RbCdGaBr6 in P312
functional: DFT (r2SCAN)
remark: doubtful
reciprocal of the direction-averaged inverse hole effective mass: 2.046 m₀

LaSbO4 in I4_1/a
functional: SevenNet-l3i5+D3(BJ) (machine-learned potential)
formation energy: -2.42 eV atom⁻¹

In4P3Sb in P3m1
functional: DFT (LDA)
average volume per atom: 26.7 Å³ per atom

rubidium cadmium fluoride Rb2CdF4 in I4/mmm, +0.8% biaxial strain in the (001) plane
functional: r2SCAN+D3(BJ)-ATM
remark: without LO-TO splitting
maximum zone-center phonon frequency (no LO-TO splitting): 417 cm^-1

c-TiS2, +6.75% shear strain between [110] and [001]
functional: BEEF-vdW
min. optical phonon freq. at Γ (imag. as negative): -101.2 cm^-1

potassium silver zirconium selenide KAg3ZrSe4 in P-43m, -0.8% uniaxial strain along [110]
functional: DFT (r2SCAN)
remark: without LO-TO splitting
maximum zone-center phonon frequency (no LO-TO splitting): 283 cm^-1

Al6TeSe5 in C2/m
functional: HISS
calculated E_gap: 0.00 eV

TiPtCu2 in P4/mmm, on the lattice of HfPtCu2
functional: OFR2
electronic density of states near the Fermi level (within about 0.2 eV): 0.974 states/eV per atom
average Fermi velocity: 3.099 10⁵ m/s
spin polarization near EF: 19.34 %
largest single-site spin moment (m_max): 0.679 μB

Ga2NP in R3m, -1.5% biaxial strain in the (0001) plane
functional: DFT (LDA)
E_strain: 5.269 meV per atom
mean biaxial stress (tension positive): -3.799 GPa

magnesium cadmium zinc selenide MgCd2Zn2Se5 in R3m
functional: DFT (r2SCAN)
min. optical phonon freq. at Γ (imag. as negative): 27.29 cm^-1
orientation-averaged phonon thermal conductivity at room temperature: 5.214 W/m·K
κ_lat ⊥ c at room temperature: 6.075 W/m·K
Tr(κL)/3 at room temperature with zero isotopic mass variance: 5.381 W/m·K

BaSr2PbSb2O in I4mm
functional: SevenNet-0 (machine-learned potential)
average volume per atom: 31.7 Å³ per atom

Ti4Pt4SiGe3 in P-43m
functional: PET-OMAD-S (machine-learned potential)
bulk modulus K: 159 GPa